First-principles data

Sr6Sn2O (space group P21/c), neutral Sr monovacancy (V_Sr) (site 2 of 3), 36-atom simulation cell by r²SCAN (remark: doubtful) => total spin moment ms of the cell 0.000 Bohr magnetons
SrPb3Sb2O (space group Imm2) by HSE06 => calculated band gap 0.17 eV
ordered SnTe0.25S1.75 (space group Fmm2) by HSE06+D3(BJ) => electron effective mass m* 0.21 m0
K2PuCl6 (space group C2/m) by HSE06 => calculated maximum bandgap in the neighbourhood of the Fermi energy 3.294 eV, calculated energy separation between the highest filled and lowest empty states 3.294 eV, largest single-site spin moment (m_max) 4.250 Bohr magnetons
Ti3Co4Al (space group P4/mmm), Pb substituting for Al, 1 in 4 by r²SCAN => a-axis lattice constant 4.207 Å, c-axis lattice parameter 5.955 Å, average of the 8 shortest interatomic distances from the doping site 2.675 Å, change in average atomic volume 2.441 %
BaCuAlSi2 (space group I-4m2), (100) facet, film 8.7 angstroms in thickness by GGA-PBEsol => E_surf 0.91 J/m^2
In3PSb2 (space group P-3m1) by HISS => DOS within ~0.4 eV of EF 0.396 states/eV per atom
MgGeP2 (space group I-42d), Au incorporated on the Ge sublattice (Au_Ge), on 1 of 8 sublattice sites by r²SCAN => substitution energy E_sub 2.51 eV